| formula | symmetry | functional | result |
|---|---|---|---|
| ScTaGe | P-62m | r²SCAN | B0 118 GPa |
| NbTe4Ti | Cmcm, no. 63 | r2SCAN+D4 | volumetric mass density 6.51 g/cc; decomposition energy ΔEd (compound minus competing phases) 45 meV/atom; Fermi-level density of states 0.38 per eV per atom |
| Mg3(AsO4)2 (magnesium arsenate) | P2_1/c, no. 14 | r²SCAN | volumetric mass density 3.39 g/cc; decomposition energy ΔEd (compound minus competing phases) 7 meV/atom; atomization energy per atom 4.81 eV/atom |
| LiPd2ScSe2 | I-42d, no. 122 | r²SCAN | E_form -0.99 eV/atom |